crystal  space group  system  theory  remark  energy of formation [eV per atom]
orthorhombic Ca4PSbO  Amm2  ordered Amm2 structure with 67% unlike-atom pairs  RPBE  doubtful: it includes the strain energy of another functional's geometry  -1.53